on-top (AbA AbA) configuration of parallel double-layer WSe2, under -4% biaxial strain, stacking listed bottom to top, anions in uppercase / rev-vdW-DF2 (remark: not checked against measurements; sensitive to the choice of valence shells) / energy relative to AbA BcB stacking 62.52 meV per unit cell / interlayer spacing between the facing atomic planes 3.793 Å
bilayer of H-MoSTe (Te-Mo-S from the bottom) on WSe2 in AbA AbA stacking, stacking written from the bottom layer up, anion sites capitalized, lattice mismatch fully accommodated by strain / HSE06-D3(BJ) on r2SCAN+rVV10 geometries (remark: not checked against measurements; sensitive to the layer spacing, which this method didn't relax) / energy relative to AbA BcB stacking 130.34 meV per unit cell
bilayer WS2 (0° twist, halfway between AbA BcB and AbA CaC), under -4% biaxial strain, stacking listed bottom to top, anions in uppercase / rev-vdW-DF2 (remark: not checked against measurements; sensitive to the choice of valence shells) / energy relative to AbA BcB stacking 12.92 meV per unit cell / interlayer spacing between the facing atomic planes 3.211 Å
parallel bilayer of H-MoTe2 in AbA AbA stacking, under -1% biaxial strain, stacking listed bottom to top, anions in uppercase / r2SCAN+rVV10 (remark: not checked against measurements) / energy relative to AbA BcB stacking 79.45 meV per unit cell / interlayer spacing between the facing atomic planes 4.275 Å
bilayer of MoSSe (S-Mo-Se from the bottom) on MoSe2 in AbA AbA stacking, stacking written from the bottom layer up, anion sites capitalized, lattice mismatch fully accommodated by strain / LDA (remark: not checked against measurements) / energy relative to AbA BcB stacking 81.63 meV per unit cell / interlayer spacing between the facing atomic planes 3.709 Å / electrostatic potential step (vacuum above minus below) 639.9 mV
a bilayer of WSSe (S-W-Se from the bottom) on WSSe (Se-W-S from the bottom) midway between AbA BcB and AbA CaC stacking, sites lettered from the bottom, anions in capitals / optB86b-vdW (remark: not checked against measurements; sensitive to the choice of valence shells) / energy relative to AbA BcB stacking 15.98 meV per unit cell / interlayer spacing between the facing atomic planes 3.141 Å
a bilayer of WSSe (Se-W-S from the bottom) on WSe2 midway between AbA BcB and AbA CaC stacking, sites lettered from the bottom, anions in capitals, strained to a common lattice / rev-vdW-DF2 in Quantum ESPRESSO on VASP's geometries (remark: not checked against measurements; sensitive to the choice of valence shells) / energy relative to AbA BcB stacking 12.84 meV per unit cell
bilayer of WSSe (S-W-Se from the bottom) on MoSe2 midway between AbA BcB and AbA CaC stacking, stacking written from the bottom layer up, anion sites capitalized, lattice mismatch fully accommodated by strain / HSE06-D3(BJ) on r2SCAN+rVV10 geometries (remark: not checked against measurements; sensitive to the layer spacing, which this method didn't relax) / energy relative to AbA BcB stacking 32.42 meV per unit cell
a parallel bilayer of MoSe2 midway between AbA BcB and AbA CaC stacking, at -1% biaxial strain, sites lettered from the bottom, anions in capitals / optB86b-vdW (remark: not checked against measurements; sensitive to the choice of valence shells) / energy relative to AbA BcB stacking 15.95 meV per unit cell / interlayer spacing between the facing atomic planes 3.306 Å
bilayer MoS2 (0° twist, halfway between AbA BcB and AbA CaC), under +2% biaxial strain, stacking listed bottom to top, anions in uppercase / optB86b-vdW (remark: not checked against measurements; sensitive to the choice of valence shells) / energy relative to AbA BcB stacking 16.75 meV per unit cell / interlayer spacing between the facing atomic planes 3.125 Å
bilayer of MoSSe (S-Mo-Se from the bottom) in AbA CaC stacking, atomic planes listed from the bottom, A/B/C for anions and a/b/c for cations / LDA (remark: not checked against measurements) / energy relative to AbA BcB stacking 10.91 meV per unit cell / interlayer spacing between the facing atomic planes 3.000 Å / electrostatic potential step (vacuum above minus below) 1389.5 mV / interlayer shear mode of rigid layers 20.4 cm-1 / interlayer breathing mode of rigid layers 32.9 cm-1
parallel bilayer of H-WTe2 on H-MoTe2 midway between AbA BcB and AbA CaC stacking, stacking written from the bottom layer up, anion sites capitalized, lattice mismatch fully accommodated by strain / optB86b-vdW (remark: not checked against measurements; sensitive to the choice of valence shells) / energy relative to AbA BcB stacking 20.37 meV per unit cell / interlayer spacing between the facing atomic planes 3.605 Å